Simulation summary

With r2SCAN+rVV10, we obtain for a Fe_{As} center in alpha-arsenic telluride (C2/m) (Wyckoff position 4i, 6-fold coordinated by Te, average bond length 2.88 Å) (remark: this charge state isn't settled) a nearest-neighbour Fe–Te distance, charge state -1 of 2.74 Å and an off-center distance of the Fe dopant, charge state -1 of 0.12 Å.